Within DD-PBE0 on HSE06 geometries, a Co interstitial in zinc-blende SiGe (space group F-43m) (an ordered alloy, charge 0, spin 3/2, about Td symmetry, nucleus: Ge with 4 Si at 2.40 to 2.41 Å, 4.86 Å from the atom with the most spin, mean of 4 alike) (remark: the isotropic part lacks core polarization) is found to have an a_iso(⁷³Ge) of -9.13 MHz and a uniaxial part (A∥ − A_iso)/2 of the Ge-73 hyperfine tensor of -0.16 MHz.